First-principles data

TaIrCo4 in F-43m, -1.5% biaxial strain in the (001) plane
functional: DFT-r2SCAN
remark: doubtful
orbital contribution to the magnetic moment of the most magnetic element: 0.069 μ_B
elastic strain energy: 6.834 meV/atom
average in-plane stress (σ_xx + σ_yy)/2 (tensile > 0): -5.988 GPa

Co3Ga in Pm-3m, cubic
functional: DFT-PBEsol
orbital contribution to the magnetic moment of the most magnetic element: 0.084 μ_B

D03 Fe3Ge, +1.5% uniaxial strain along [111]
functional: DFT-PBEsol
orbital contribution to the magnetic moment of the most magnetic element: 0.031 μ_B
elastic strain energy: 2.639 meV/atom
uniaxial stress σ (positive in tension): 4.936 GPa

Ru2Mn in P-3m1, trigonal, on the lattice of Fe2Mn
functional: DFT-PBEsol
orbital contribution to the magnetic moment of the most magnetic element: 0.018 μ_B

MnCoGe in I4mm, tetragonal
functional: DFT-PBEsol
orbital contribution to the magnetic moment of the most magnetic element: 0.013 μ_B
Poisson's ratio ν_H in the Hill approximation: 0.340
longitudinal wave speed c_L in a polycrystal: 5.208 km/s
transverse acoustic velocity v_T in polycrystalline form: 2.562 km/s
Debye temperature from elastic constants: 377.9 K

Cu3Au-type PtNi3, +2% biaxial strain in the (111) plane, other dimensions held
functional: WC
orbital contribution to the magnetic moment of the most magnetic element: 0.025 μ_B

FeRh3Al2 in P4/mmm
functional: DFT-PBEsol
orbital contribution to the magnetic moment of the most magnetic element: 0.050 μ_B
Poisson's ratio ν_H in the Hill approximation: 0.297
longitudinal wave speed c_L in a polycrystal: 6.296 km/s
transverse acoustic velocity v_T in polycrystalline form: 3.383 km/s
Debye temperature from elastic constants: 477.6 K

LaMnAl6 in P4/mmm, tetragonal
functional: DFT (LDA)
orbital contribution to the magnetic moment of the most magnetic element: 0.055 μ_B
Poisson's ratio ν_H in the Hill approximation: 0.274
longitudinal wave speed c_L in a polycrystal: 6.013 km/s
transverse acoustic velocity v_T in polycrystalline form: 3.357 km/s
Debye temperature from elastic constants: 421.5 K